DFT results

an extra Na atom in amorphous AlN, charge +1, Fermi level at mid-gap, mean over cells' lowest sites; r²SCAN+rVV10 on r²SCAN geometries (remark: not checked against measurements; a learned potential made the glass; the glass settled further in some cells); solution energy (against bulk Na) 0.02 eV; solution energy (against a free Na atom) -1.11 eV
TiSi2 [Fddd], nickel interstitial defect; RPBE on r²SCAN geometries (remark: not checked against measurements); solution energy (against bulk Ni) 0.51 eV